Calculated properties

AlAs3Ga4P2 [Imm2], ε_biax = +2.4% in the (010) plane; r²SCAN; longest distance from Ga to its first shell of neighbours 2.485 Å; strain normal to the (010) plane -1.119 %
Cu6GaSb [Pmm2], at 5 GPa; r²SCAN; longest distance from Ga to its first shell of neighbours 2.703 Å; change in volume -3.569 %
Ag4GaIn [Cmcm], ε_biax = -1% in the (100) plane; r²SCAN; longest distance from Ga to its first shell of neighbours 2.913 Å; strain normal to the (100) plane 0.755 %
GaInN4Sc2 [Ima2], at 7.5 GPa; HSE; longest distance from Ga to its first shell of neighbours 1.991 Å; change in volume -4.351 %